crystal; system; functional; remark; result
Ti-substituted Pca2₁ Hf₀.₇₅Zr₀.₂₅O₂, 3.12% of cation sites; zero stress, single Hf₂₃Zr₈TiO₆₄ SQS cell, homogeneous polarization switching with polar and spacer layers interchanged; r²SCAN+rVV10; "not checked against measurements; another path to the same state is lower"; polarization switching barrier 83.8 meV per formula unit
Pca2₁ ZrO₂ with La on 12.5% and Mo on 6.25% of the cation sites; fully relaxed, one Zr₂₆La₄Mo₂O₆₄ SQS, uniform shift-across (SA) switching path through Pbcm, O passing through the cation planes; r²SCAN+rVV10; not checked against measurements; "polarization switching barrier 144.1 meV per formula unit; energy of the polarization-reversed state with respect to the starting state, for a fixed dopant arrangement 0.7 meV per formula unit; spontaneous polarisation along c, taken as half the switched charge 74.8 μC cm⁻²"